Simulation summary

Task: estimate the r²SCAN+rVV10 result for PtRhSe4 (P2/m).
Answer: L* (CIELAB colour) 76, CIELAB a* 0.00, b* (CIELAB color) -4 and CIELAB chroma C* 4

Q: What does DFT (r2SCAN) give for LaPd₁₀Sr (Pmmm)?
A: The L* (CIELAB colour) is 81, the CIELAB a* is -1, the b* (CIELAB color) is 4 and the CIELAB chroma C* is 4.

Task: estimate the DFT (r2SCAN) result for AuGa₈Pd₂ (C2/m).
Answer: L* (CIELAB colour) 87, CIELAB a* -1, b* (CIELAB color) 1 and CIELAB chroma C* 1

Task: estimate the DFT (r2SCAN) result for Cu₆PdZn (P-6m2).
Answer: L* (CIELAB colour) 86, CIELAB a* -1, b* (CIELAB color) 5 and CIELAB chroma C* 5

Task: estimate the DFT (r2SCAN) result for Y2NiGa2 (C2/m).
Answer: L* (CIELAB colour) 76, CIELAB a* 0.00, b* (CIELAB color) 6 and CIELAB chroma C* 6

Q: What does DFT (r2SCAN) give for Rh₇Ru₅ (Cmmm)?
A: The L* (CIELAB colour) is 92, the CIELAB a* is 0.00, the b* (CIELAB color) is 2 and the CIELAB chroma C* is 2.

Task: estimate the DFT (r2SCAN) result for Pt₂SSe₃Y₆ (C2/m).
Answer: L* (CIELAB colour) 57, CIELAB a* -7, b* (CIELAB color) 0.00 and CIELAB chroma C* 7

Task: estimate the DFT (r2SCAN) result for P₂Ru₃Ta (Pmc2₁).
Answer: L* (CIELAB colour) 79, CIELAB a* -1, b* (CIELAB color) 2 and CIELAB chroma C* 3

Q: What does DFT (r2SCAN) give for Ca₂Ga₂Mg₂Sr (R-3m)?
A: The L* (CIELAB colour) is 79, the CIELAB a* is -1, the b* (CIELAB color) is 2 and the CIELAB chroma C* is 2.

Task: estimate the r²SCAN+rVV10 result for BiNi2Te2 (P63/mmc).
Answer: L* (CIELAB colour) 79, CIELAB a* 2, b* (CIELAB color) 0.00 and CIELAB chroma C* 2

Q: What does DFT (r2SCAN) give for Ag₃Sn₄Sr₂Zn (P-4m2)?
A: The L* (CIELAB colour) is 74, the CIELAB a* is -4, the b* (CIELAB color) is -4 and the CIELAB chroma C* is 5.

Task: estimate the DFT (r2SCAN) result for CuPd₂Zr₃ (P4/mmm).
Answer: L* (CIELAB colour) 81, CIELAB a* -1, b* (CIELAB color) 31 and CIELAB chroma C* 31

Task: estimate the DFT (r2SCAN) result for C₁₂La₂₁Mn₈Sn₇ (Fm-3m).
Answer: L* (CIELAB colour) 72, CIELAB a* 3, b* (CIELAB color) 3 and CIELAB chroma C* 4

Task: estimate the DFT (r2SCAN) result for CaCu₈Zn₃ (P3m1).
Answer: L* (CIELAB colour) 86, CIELAB a* 3, b* (CIELAB color) 5 and CIELAB chroma C* 6

Task: estimate the DFT (r2SCAN) result for FeMn₄Zr₅ (P4/mmm).
Answer: L* (CIELAB colour) 73, CIELAB a* 2, b* (CIELAB color) 2 and CIELAB chroma C* 3

Task: estimate the DFT (r2SCAN) result for TiPd8Zn2 (Immm).
Answer: L* (CIELAB colour) 83, CIELAB a* 1, b* (CIELAB color) -2 and CIELAB chroma C* 2